- (CH3)3SiCl adsorbed on bare Cu(100), 0.99 intact molecules per nm²: r2SCAN+rVV10 shortest bond from adsorbate Cl to surface Cu 2.55 Å, largest change in Si-Cl bond length on adsorption 0.043 Å